First-principles data

compound & system & functional & remark & surface formation energy (mean of both faces) [J m⁻²] & ΔE vs. bulk monoclinic (P21/c) [meV per cation] & energy of the parent bulk crystal relative to the bulk monoclinic (P21/c) phase [meV per cation] \\
\hline
isolated slab with 12 metal-atom layers built from bulk antipolar Pbca HfO₂ in the (210) orientation & indexed with a = 10.0 Å, b = 5.2 Å, c = 5.0 Å, no adsorbates & one-shot HSE06 on r2SCAN+rVV10 orbitals and geometries & not checked against measurements & 1.65 & 369.1 & 56.9 \\